Compound  Space group  Functional  Remark  Energy of mixing ΔE_mix (reference states: NbMn and NbFe, both in space group Pm-3m) [meV atom⁻¹]
Nb4MnFe3  Im-3m, no. 229  HISS  doubtful: it includes the strain energy of another functional's geometry  -46.23